| formula | space group | theory | 298 K rms displacement ⟨u_c²⟩^(1/2) of potassium atoms [Å] | r.m.s. amplitude of thermal vibration of K transverse to the c-axis at T = 298 K [Å] | 298 K rms displacement ⟨u_c²⟩^(1/2) of aluminum atoms [Å] | r.m.s. amplitude of thermal vibration of Al transverse to the c-axis at T = 298 K [Å] | 298 K rms displacement ⟨u_c²⟩^(1/2) of tellurium atoms [Å] | r.m.s. amplitude of thermal vibration of Te transverse to the c-axis at T = 298 K [Å] |
|---|---|---|---|---|---|---|---|---|
| KAlTe<sub>2</sub> | I4/mcm, no. 140 | r2SCAN+rVV10 | 0.137 | 0.159 | 0.101 | 0.123 | 0.111 | 0.119 |